[GGA-PBEsol] ZrS, (110) film, about 8 Å thick, with Te for the outermost S: density of states N(E) averaged over approximately EF ± 0.2 eV = 0.866 states/eV per atom
[GGA-PBEsol] elemental iron, (110) film, thickness ~10 Å, Ru replacing the outermost Fe atoms: density of states N(E) averaged over approximately EF ± 0.2 eV = 1.211 states/eV per atom, spin polarization ratio near the Fermi energy = 8.19 %, largest atomic spin magnetic moment = 2.446 μB
[GGA-PBEsol] tetragonal InPb₄Te₅(110) surface (I4/mmm, no. 139), d_slab = 9.6 Å: density of states N(E) averaged over approximately EF ± 0.2 eV = 0.214 states/eV per atom
[GGA-PBEsol] theta-Al₂Cu(100) surface, d_slab = 6.1 Å (remark: doubtful): density of states N(E) averaged over approximately EF ± 0.2 eV = 0.422 states/eV per atom
[WC] gold, (111) film, thickness ~12 Å, Pt replacing the outermost Au atoms: density of states N(E) averaged over approximately EF ± 0.2 eV = 0.587 states/eV per atom
[DFT-LDA] titanium(II) oxide, (10-11) film, thickness ~7 Å, N replacing the outermost O atoms: density of states N(E) averaged over approximately EF ± 0.2 eV = 0.545 states/eV per atom, largest atomic spin magnetic moment = 0.000 μB
[GGA-PBEsol] titanium monosilicide, (100) film, thickness ~10 Å, Al replacing the outermost Si atoms: density of states N(E) averaged over approximately EF ± 0.2 eV = 0.683 states/eV per atom
[RPBE] hexagonal TaSiC₂ (P6₃mc, no. 186): density of states N(E) averaged over approximately EF ± 0.2 eV = 0.347 states/eV per atom